Computed values

crystal, symmetry, system, method, strain energy [meV/atom], tension-positive uniaxial stress [GPa]
Pr2O3, P-3m1, [0001] axis strained uniaxially by +1%, SevenNet-0 (machine-learned potential), 0.478, 0.917
delafossite YCuO2, R-3m, [0001] axis strained uniaxially by +1%, SevenNet-0 (machine-learned potential), 0.965, 1.978
Ge3Si11, R3m, [0001] axis strained uniaxially by -0.5%, Tersoff (force field), 0.266, -0.826
In3GaN4, Pm, +2% uniaxial strain along [010], DFT-PBEsol, 2.876, 3.224